GAM run on LaZrNi4Ga2 (space group P-6m2), Fe substituting for Ni (10-fold site), 6.25% Fe finished: N(E) within ~0.4 eV of E_F = 0.772 states/eV per atom
optPBE-vdW run on GeHf2 (space group P-62m), neutral missing germanium atom (VGe) (site 2 of 2), supercell of 27 atoms, under germanium-rich conditions (remark: doubtful: it includes the strain energy of another functional's geometry) finished: formation energy E_f = 3.69 eV
r²SCAN+rVV10 run on Ni2Pt2W(110) surface (space group C2/m), film 9.5 angstroms in thickness finished: theoretical E_gap = 0.00 eV
PBEsol run on Al2GeLa2Pb3 (space group P3m1) finished: N(E) within ~0.4 eV of E_F = 0.517 states/eV per atom, ω_max(Γ) of the simulation cell = 252.8 cm^-1, mixing energy relative to LaAlGe2 and LaAlPb2 in the P-3m1 structure = 48.66 meV per atom